## Cu2Cr3GeS8 (R-3m), (10-11)-oriented surface, outermost layer Cu, subsurface 4 S
r2SCAN results
work function: 6.32 eV